Simulation summary

Within r²SCAN+rVV10//rev-vdW-DF2, CH2 adsorbed on Mo(110) precovered with 1.1 PhMe per nm² (lateral cell area: 1.75 nm²) (remark: the same calculation in rev-vdW-DF2 missed its lab check on clean surfaces; the clean surface's cell may differ in width) is found to have a change in adsorption energy from the clean surface (positive if weaker) of 0.00 eV.

Within rev-vdW-DF2, CH3CHOH adsorbed on Ru(0001) precovered with 0.6 cymene per nm² (1.59 nm² cell, cymene: p-cymene) (remark: this method missed its lab check on clean surfaces; the clean surface's cell may differ in width) is found to have a change in adsorption energy from the clean surface (positive if weaker) of 0.12 eV.

Within RPBE//rev-vdW-DF2, adsorbed CH2 on Me-amd-precovered (2.5 nm⁻²) Ir(111) (1.61 nm² cell, Me-amd: N,N'-dimethylacetamidinate) (remark: the same calculation in rev-vdW-DF2 missed its lab check on clean surfaces; an adsorbed state may be short-lived; the clean surface's cell may differ in width) is found to have a change in adsorption energy from the clean surface (positive if weaker) of 0.06 eV.